First-principles data

clean Ru(0001) compared with amorphous SiO2 with an OH density of 4.1 nm⁻², initial uptake of RuO4 after the inhibitor butanal (100 Pa; a layer with a one-molecule gap in each cell wherever it stays), under 10 Pa of precursor; transition-state theory on optB88-vdW//r2SCAN+rVV10 (no better than guessing on published processes) (remark: r2SCAN+rVV10 missed its lab check on sticking probabilities; first steps on ideal surfaces, not a film's selectivity; one patch of a glass that a learned potential made; the limits are for a further step that takes 1 s or no time; the slab has a lower form; this approach missed its lab check on selectivity; uptake on Ru(0001) may be too high); lower estimate of log10 of the relative uptake rate, Ru(0001) vs. SiO2, at T = 150 °C 10.1; lower estimate of log10 of the relative uptake rate, Ru(0001) vs. SiO2, at T = 250 °C 9.0; lower estimate of log10 of the relative uptake rate, Ru(0001) vs. SiO2, at T = 350 °C 8.2; log10(uptake rate on Ru(0001) / uptake rate on SiO2) at 150 °C, upper limit 22.2; log10(uptake rate on Ru(0001) / uptake rate on SiO2) at 250 °C, upper limit 21.1; log10(uptake rate on Ru(0001) / uptake rate on SiO2) at 350 °C, upper limit 20.3